DFT (LDA) run on Mg3CdPbO6 in R3m, no. 160 finished: electronic density of states near the Fermi level (within about 0.4 eV) = 0.400 states/eV per atom
DFT (PBEsol) run on AgPdAu2In in P3m1, no. 156 finished: electronic density of states near the Fermi level (within about 0.4 eV) = 0.329 states/eV per atom
AM05 run on HfTi2PdNi3P4 in Pm, no. 6 finished: electronic density of states near the Fermi level (within about 0.4 eV) = 0.386 states/eV per atom
vdW-DF run on Ti6C3N2 in C2/m, no. 12, -2% (010) biaxial strain finished: electronic density of states near the Fermi level (within about 0.4 eV) = 0.358 states/eV per atom
DFT (r2SCAN) run on Cr8N in P4_2/mnm, no. 136, in the unit cell of V8N finished: electronic density of states near the Fermi level (within about 0.4 eV) = 1.005 states/eV per atom, isotropic shear modulus μ (Hill approximation) = 89.68 GPa, E_VRH = 223.4 GPa, C11 = 252.7 GPa, C12 = 111.8 GPa, C13 = 66.76 GPa
DFT (PBEsol) run on Sc2Al3SiGe in P-1, no. 2, P-1 ordering, 0% unlike pairs finished: electronic density of states near the Fermi level (within about 0.4 eV) = 0.306 states/eV per atom, energy relative to the Cm ordering = -1.046 meV per atom
DFT (r2SCAN) run on CoAg4Al3 in R3m, no. 160, spin-paired calculation finished: electronic density of states near the Fermi level (within about 0.4 eV) = 0.447 states/eV per atom, energy difference ΔE relative to the calculation started from ferromagnetic (FM) order = 125.3 meV per Co atom
optB88-vdW run on Bi2Ir2O7 pyrochlore, uniaxially strained by +1.6% along [111] finished: electronic density of states near the Fermi level (within about 0.4 eV) = 0.352 states/eV per atom
DFT (r2SCAN) run on MnPd4Ag in P-1, no. 2, in the unit cell of MnPd4Cu finished: electronic density of states near the Fermi level (within about 0.4 eV) = 0.620 states/eV per atom, largest atomic spin magnetic moment = 4.208 μB
DFT (PBEsol) run on WCo2Pt in I-4m2, no. 119, ferromagnetic (001) planes stacked antiferromagnetically finished: electronic density of states near the Fermi level (within about 0.4 eV) = 0.988 states/eV per atom, spin polarization around the Fermi energy = -32.65 %, largest atomic spin magnetic moment = 0.925 μB, energy difference ΔE relative to the calculation started from ferromagnetic (FM) order = 0.54 meV per Co atom
PBEsol+SOC run on Ni9AuSn2 in P4/mmm, no. 123 finished: electronic density of states near the Fermi level (within about 0.4 eV) = 1.247 states/eV per atom, largest atomic spin magnetic moment = 0.336 μB, max. abs. orbital moment on a single atom = 0.025 μB
HSEsol+SOC run on LaCu3O4 in Pm-3n, no. 223, external pressure of 8 GPa finished: electronic density of states near the Fermi level (within about 0.4 eV) = 0.293 states/eV per atom